Computed values

Q: What does DD-RSH-CAM give for a substitutional C impurity at the O site in cubic strontium titanium trioxide in Pm-3m, #221 (remark: this charge state isn't settled)?
A: The r_min(C–O), charge state q = +6 is 1.26 Å and the C off-site displacement, q = +6 is 2.59 Å.